Computed values

hexagonal K3Sb, (0001)-plane biaxial strain: -1%
functional: PBEsol
remark: without LO-TO splitting
highest phonon wavenumber at q = 0 (without LO–TO splitting): 138 cm⁻¹